Calculated properties

ωB97M-V//ωB97X-D3(BJ) run on ion-pair production in the gas phase (e + MoBr(CO)2 → CO⁺ + MoBr(CO)⁻ + e) (remark: not checked against measurements; a ground state's spin is unsure) finished: reaction threshold energy from thermochemistry at 0 K = 14.00 eV
CCSD(T)//ωB97X-D3(BJ) run on the gas-phase dissociative ionization e⁻ + FeO(OH)2 → FeO(OH) + OH⁺ + 2 e⁻ (remark: not checked against measurements; some of this molecule's thresholds have a large triples correction; a ground state's spin is unsure) finished: reaction threshold energy from thermochemistry at 0 K = 15.88 eV
PBE0-D3(BJ)//ωB97X-D3(BJ) run on the gas-phase dissociative ionization e⁻ + TaI2 → TaI + I⁺ + 2 e⁻ (remark: not checked against measurements; includes a large, rough spin-orbit shift; a ground state's spin is unsure) finished: reaction threshold energy from thermochemistry at 0 K = 14.30 eV
B2GP-PLYP-D3(BJ)//ωB97X-D3(BJ) run on the gas-phase dissociative electron attachment e⁻ + SiHBr2 → SiHBr + Br⁻ (remark: not checked against measurements) finished: reaction threshold energy from thermochemistry at 0 K = -0.55 eV
CCSD(T)//ωB97X-D3(BJ) run on gas-phase dissociative electron attachment e⁻ + Al(SiMe3)Cl → AlCl + SiMe3⁻ (remark: not checked against measurements) finished: reaction threshold energy from thermochemistry at 0 K = 0.14 eV
ωB97M-V//ωB97X-D3(BJ) run on gas-phase dissociative electron attachment e⁻ + SiPh(OMe)2 → SiPh(OMe) + OCH3⁻ (remark: not checked against measurements) finished: reaction threshold energy from thermochemistry at 0 K = 1.58 eV
PBE0-D3(BJ)//ωB97X-D3(BJ) run on electron-impact dissociative attachment of CoClBr gas forming CoCl and Br⁻ (remark: not checked against measurements) finished: reaction threshold energy from thermochemistry at 0 K = 0.44 eV
r2SCAN-D4//ωB97X-D3(BJ) run on gas-phase dissociative ionization e⁻ + Ni(EtCp)H → NiH + EtCp⁺ + 2 e⁻ (remark: not checked against measurements; a ground state's spin is unsure) finished: reaction threshold energy from thermochemistry at 0 K = 10.80 eV
CCSD(T)//ωB97X-D3(BJ) run on the gas-phase dissociative ionization e⁻ + SiH2ClI → SiH2Cl⁺ + I + 2 e⁻ (remark: not checked against measurements) finished: reaction threshold energy from thermochemistry at 0 K = 10.97 eV
ωB97M-V//ωB97X-D3(BJ) run on gas-phase SiH3⁺ formation via e⁻ + Y(SiH3)3 → Y(SiH3)2 + SiH3⁺ + 2e⁻ (remark: not checked against measurements) finished: reaction threshold energy from thermochemistry at 0 K = 10.46 eV
r2SCAN-D4//ωB97X-D3(BJ) run on electron-impact dissociative attachment of CH2FCF3 gas forming CH2FCF2 and F⁻, parent molecule: 1,1,1,2-tetrafluoroethane (remark: not checked against measurements) finished: reaction threshold energy from thermochemistry at 0 K = 1.92 eV
B2GP-PLYP-D3(BJ)//ωB97X-D3(BJ) run on gas-phase dissociative electron attachment e⁻ + SiH3(SiMe3) → SiH3 + SiMe3⁻ (remark: not checked against measurements) finished: reaction threshold energy from thermochemistry at 0 K = 2.53 eV
PBE0-D3(BJ)//ωB97X-D3(BJ) run on F-loss channel forming Cu(NH2)⁻ in DEA to gaseous CuF(NH2) (remark: not checked against measurements; the double hybrid and the other functionals disagree) finished: reaction threshold energy from thermochemistry at 0 K = 3.54 eV
ωB97M-V//ωB97X-D3(BJ) run on gas-phase DEA channel GeH3(NiPr2) + e⁻ → GeH3 + NiPr2⁻ (remark: not checked against measurements) finished: reaction threshold energy from thermochemistry at 0 K = 2.18 eV
B2GP-PLYP-D3(BJ)//ωB97X-D3(BJ) run on reaction NbFCl4(g) + e⁻ → NbCl4⁺(g) + F⁻(g) + e⁻ (remark: not checked against measurements) finished: reaction threshold energy from thermochemistry at 0 K = 8.84 eV
r2SCAN-D4//ωB97X-D3(BJ) run on dissociative electron attachment to gas-phase Pt(CO)2 producing Pt(CO)⁻ and CO (remark: not checked against measurements) finished: reaction threshold energy from thermochemistry at 0 K = 1.02 eV
CCSD(T)//ωB97X-D3(BJ) run on dissociative electron attachment to gas-phase AsH2(CF3) producing AsH2⁻ and CF3 (remark: not checked against measurements) finished: reaction threshold energy from thermochemistry at 0 K = 1.47 eV
r2SCAN-D4//ωB97X-D3(BJ) run on reaction ZrF4(OH2)(g) + e⁻ → ZrF3(OH2)⁺(g) + F⁻(g) + e⁻ (remark: not checked against measurements) finished: reaction threshold energy from thermochemistry at 0 K = 9.68 eV
ωB97M-V//ωB97X-D3(BJ) run on gas-phase dissociative electron attachment e⁻ + Ir(C5Me5) → Ir + C5Me5⁻ (remark: not checked against measurements; includes a large, rough spin-orbit shift; a ground state's spin is unsure) finished: reaction threshold energy from thermochemistry at 0 K = 1.71 eV
ωB97M-V//ωB97X-D3(BJ) run on gas-phase dissociative electron attachment e⁻ + Mo(NtBu)Cl → MoCl⁻ + NtBu (remark: not checked against measurements; a ground state's spin is unsure) finished: reaction threshold energy from thermochemistry at 0 K = 3.37 eV
CCSD(T)//ωB97X-D3(BJ) run on the gas-phase ion-pair formation e⁻ + MoOCl(OEt) → MoCl(OEt)⁺ + O⁻ + e⁻ (remark: not checked against measurements; some of this molecule's thresholds have a large triples correction) finished: reaction threshold energy from thermochemistry at 0 K = 12.71 eV
PBE0-D3(BJ)//ωB97X-D3(BJ) run on gas-phase dissociative ionization e⁻ + AcOnBu → CH3CH2CH2CH2OCO⁺ + CH3 + 2 e⁻, parent molecule: butyl acetate finished: reaction threshold energy from thermochemistry at 0 K = 10.83 eV
ωB97M-V//ωB97X-D3(BJ) run on dissociative electron ionisation of an isolated HfCl3(O2CH) molecule into HfCl3⁺, neutral O2CH and 2 outgoing electrons (remark: not checked against measurements) finished: reaction threshold energy from thermochemistry at 0 K = 13.46 eV
r2SCAN-D4//ωB97X-D3(BJ) run on gas-phase dissociative electron attachment e⁻ + Mo(tBu)Cl5 → Mo(tBu)Cl4 + Cl⁻ (remark: not checked against measurements; the neutral has a lower form) finished: reaction threshold energy from thermochemistry at 0 K = -1.93 eV